LAK on r²SCAN geometries gives Be-substituted 4H-SiC (P63mc, 2.78% of C atoms replaced, dopant density 1.3×10²¹ cm⁻³) (dopants: neutral and periodic, site: quasi-cubic, neighbors: 4 Si, lattice: undoped r2SCAN, site symmetry: 3m, SOC: off) (remark: not checked against measurements; another form is close in energy, and other methods may prefer it) a doping-induced shift ΔE of the lowest sublevel of the split CB edge for minority-spin electrons of 0.086 eV, a minority-spin spectral weight of the lowest CBM sublevel of 62 %, a doping-induced shift of the second-lowest level of the split conduction band edge (minority spin) of 0.260 eV and a host CBM character of the second-lowest CBM-derived minority-spin level of 33 %.
rev-vdW-DF2//r²SCAN+rVV10 gives the reaction Hf(hfac)2* + 2 F* → Hf vacancy + HfF2(hfac)2(g) at a top Hf atom (originally bonded to 6 F) on HfF4(-111) (1.78 nm² cell) (remark: not checked against measurements) an energy to desorb the etch product of 2.57 eV.
HSE06 on r²SCAN geometries predicts that an O atom (bonded to 2 Ga and 1 Zn; 2.82 Å from the defect) at an O vacancy (charge +2; the missing O was bonded to 2 Ga and 1 Zn; nearest metals Ga at 2.3 Å, Ga at 2.5 Å, Ga at 2.6 Å, Zn at 3.1 Å and Ga at 3.4 Å) in amorphous GaZnO_x (Ga/Zn = 2/1) (remark: such values missed their lab check; a learned potential made the glass) has a nuclear quadrupole coupling constant C_Q of ¹⁷O of 6.51 MHz.
scalar-relativistic r²SCAN gives a two-atom system of uncharged Lu and Ta in free space (lowest state identified, spin-unrestricted SCF) a number of spin-up minus spin-down electrons with the atoms 1.2 Å apart of 2, a number of spin-up minus spin-down electrons with the atoms 1.3 Å apart of 2, a number of spin-up minus spin-down electrons with the atoms 2 Å apart of 2 and a number of spin-up minus spin-down electrons with the atoms 2.2 Å apart of 2.
r2SCAN gives an O atom (bonded to 1 In, 1 Ga and 1 Zn; to 2 In, 1 Ga and 1 Zn without the defect; 2.95 Å from the defect) at an O vacancy (charge +2; the missing O was bonded to 1 In, 1 Ga and 2 Zn; nearest metals Zn at 1.9 Å, Ga at 2.2 Å, In at 2.6 Å, Zn at 2.7 Å and Zn at 3.0 Å) in amorphous InGaZnO4 of low density (4.75 g/cm³) (remark: such values missed their lab check; a learned potential made the glass; includes a lasting rearrangement of the glass) a nuclear quadrupole coupling constant C_Q of ¹⁷O of 4.14 MHz and a ηQ of 0.65.
r2SCAN predicts that V_O defect in amorphous In-Hf oxide, In/Hf = 5/1 (site average) (remark: a learned potential made the glass; not checked against measurements) has a minimum one-hop energy barrier for vacancy migration, charge +2 of 0.53 eV.
HSE06 predicts that Ge_Si near the interface of SiO2 with the polar (0001) and (000-1) faces of 4H-SiC (1.4 Å into the 4H-SiC from interface 2, the C face, (000-1), of 4H-SiC against SiO2, at a site bonded to 4 C, Fermi level at the VBM of 4H-SiC, against Ge and Si) (remark: one site in one model; not checked against measurements) has an E_f (q = 0) of 1.34 eV.
r²SCAN+rVV10 on r²SCAN geometries gives (100) cleavage of SnO2 (No. 136) (rutile form, two oxygen-terminated surfaces, layer spacing at the cut 0.53 Å before cleavage) (remark: not checked against measurements) a relaxed cleavage energy (sum over both faces, 1×1 cell) of 3.35 J/m2, a rigid decohesion energy (sum over both surfaces, no relaxation) of 3.96 J/m2 and a critical stress σc for rigid cleavage, estimated at the r²SCAN peak-stress opening of 28.9 GPa.
RPBE//r²SCAN+rVV10 gives the ligand transfer F* + AlCl(CH3)2 → CH3* + AlFCl(CH3), which hands CH3 to a top Zr atom (originally bonded to 6 F; already with 1 CH3 in place of as many F) on beta-ZrF4 (100) (surface area of 1.54 nm² per cell) (remark: r2SCAN+rVV10 missed its lab check on barriers; a barrierless path may exist; a higher saddle may lie on the way; a lower path may exist; the barrier may be largely the molecule's release from another site) a barrier height measured from the adsorbed state of 1.53 eV, a transition state energy with respect to the separated reactants of 1.31 eV and a reverse barrier from the adsorbed products of 0.29 eV.
B3LYP-D4/C-PCM gives the third intermediate in the aqueous cleavage of the Si-O bond of SiF-O at a corner of the prism Si6O9, on the edge between its two triangles, whose other corners bear H (a cluster model of SiO2) by H3PO4 (3 further explicit waters, etchant at 1 mol/L, associative path; at this point: adduct) a silicon–oxygen separation along the bond to the leaving group of 1.884 angstrom.
LAK on r²SCAN geometries gives an O atom (bonded to 3 Ga; 3.78 Å from the defect) at an O vacancy holding one H (charge -1; as H on metal; the missing O was bonded to 3 Ga; nearest metals Ga at 1.5 Å, Ga at 1.7 Å, Ga at 2.0 Å, Ga at 3.1 Å and Ga at 3.3 Å) in amorphous Ga2O3 (remark: such values missed their lab check; a learned potential made the glass; metals trap two of the electrons) a nuclear quadrupole coupling constant C_Q of ¹⁷O of 6.40 MHz.
PBEsol gives the band of the C-C stretch of CH3 bonded to C (mixed with the N-C stretch of CH2 bonded to C and N; Si-N stretch of NH bonded to Hf and Si; the lower in wavenumber of 2 such; 2 modes per cell) at the reacting site after the step N-H* + Hf(NEtMe)4 → N-Hf(NEtMe)3* + HNEtMe on β-Si3N4(0001) with 6.0 NH2/nm² and 6.0 NH/nm² (in-plane cell area of 1.5 nm²) (remark: the product may have lower forms) an average length of the stretching bonds of 1.526 angstrom.
RPBE ΔSCF on r²SCAN+rVV10 geometries predicts that a Cl atom (in Cl5W; bonded to W; Cl-W 2.37 Å) of reacted WCl6 (split into Cl5W (on Co and Si) and Cl (on Si)) on clean Si-Co-Si trilayer-terminated CoSi2(111) (adsorption density 0.91 nm⁻²) (remark: not checked against measurements; other products may be lower; a charge-transfer final state, so the main line may lie higher) has a ΔBE(Cl 2p3/2) vs. Cl bonded to W in WCl6(g) (adsorbate-free surface work function Φ added) of -3.13 eV.
HSE06+D3(BJ) gives interstitial H near the interface of amorphous Al2O3 on monolayer MoS2 (0.1 Å into the monolayer MoS2 from interface 2, bonded to 1 O at charge +1, bonded to 1 Al at charge -1) (remark: one site in one model; one charge is only metastable; includes a wider rearrangement of the stack; its depth differs with its charge; this method missed its lab check; includes rebonding) a ΔQ (+1/-1) of 18.6 amu^½ Å.
r2SCAN gives a vacant Si site near the boundary between Si2N2O and a Si(001) substrate (0.9 Å into the Si from interface 1, at a site bonded to 2 N + 2 Si) (remark: one site in one model; a nearby site is lower; a lower state of another sort isn't counted; includes a wider rearrangement of the stack; the carrier is trapped on other atoms nearby; its rebonding leaves an atom further out short of a bond; the same calculation in HSE06 missed its lab check) a +1/0 CTL with respect to the VBM of Si of 0.19 eV and a 0/-1 CTL with respect to the VBM of Si of 0.67 eV.
rev-vdW-DF2 predicts that an ordered monolayer of the alkyne C12H5F17 (R-C≡CH → RCC* + ½ H2, R = 1H,1H,2H,2H-perfluorodecyl) on pristine (110) facet of Ta (grafting density 2.61 molecules/nm², 1 per simulation cell) (remark: this kind of calculation missed its lab check; such tilts were far too large) has an angle between the chain axis and the surface normal of 46 deg.